First-principles data

crystal	system	theory	remark	change in electron barrier height at the top interface relative to the stoichiometric interface [eV]
a shorted capacitor of polar (Pca21) Hf0.5Zr0.5O2 (001) between Mo(110) electrodes	8 cation planes thick, ordered alloy, bcc Mo strained to fit the film, abrupt single-domain model, polarization counted from cubic fluorite, with Mo in place of all the outermost cations and 1 O added for each outermost cation at its top interface, polarized away from the top interface	PBEsol on r2SCAN+rVV10 geometries	not checked against measurements; sensitive to spin; the film became distorted at an interface	1.02
a shorted capacitor of polar (Pca21) Hf0.5Zr0.5O2 (111) between Pt(111) electrodes	6 cation planes thick, ordered alloy, fcc Pt strained to fit the film, abrupt single-domain model, polarization counted from cubic fluorite, with 1 O added for each outermost cation at its top interface, polarized away from the top interface	PBEsol on r2SCAN+rVV10 geometries	not checked against measurements; an electrode reconstructed; an electrode reconstructed in the reference capacitor	0.58